Computed values

TiCrC$_{2}$ (P4/mmm, No. 123); DFT-LDA (remark: doubtful); density of states within about 0.2 eV of the Fermi level 0.635 states/eV per atom; mean Fermi velocity 3.545 10⁵ m/s
L12 Ag$_{3}$Au, in the Ag$_{3}$In lattice; GGA-PBEsol; density of states within about 0.2 eV of the Fermi level 0.275 states/eV per atom; shear modulus (Hill average) 25.99 GPa; Young's modulus (Hill average) 71.18 GPa; elastic constant C11 111.2 GPa; elastic constant C12 80.57 GPa; elastic constant C44 37.00 GPa
PbPt$_{2}$O$_{3}$ (Cmmm, No. 65); SCAN; density of states within about 0.2 eV of the Fermi level 0.287 states/eV per atom
TaMoAs$_{2}$I$_{2}$ (Cm, No. 8), under uniaxial strain of +1% in the [010] direction; PBE+D3(BJ) (remark: doubtful); density of states within about 0.2 eV of the Fermi level 0.382 states/eV per atom
TaNb$_{3}$P$_{4}$ (C2/m, No. 12); GGA-PBEsol; density of states within about 0.2 eV of the Fermi level 0.706 states/eV per atom
PdNi$_{3}$In$_{2}$ (P$\bar{6}$m2, No. 187), -0.5% (0001) biaxial strain; GGA-PBEsol; density of states within about 0.2 eV of the Fermi level 0.854 states/eV per atom; energy relative to the unstrained cell 0.757 meV/atom; mean in-plane stress, positive in tension -1.433 GPa
AuAg (Pm, No. 6), +0.75% [010]/[001] shear strain; GGA-PBE; density of states within about 0.2 eV of the Fermi level 0.256 states/eV per atom
TiHfCN (R3m, No. 160), under uniaxial strain of +3.6% in the [1$\bar{1}$00] direction; GGA-PBEsol; density of states within about 0.2 eV of the Fermi level 0.311 states/eV per atom; mean Fermi velocity 6.315 10⁵ m/s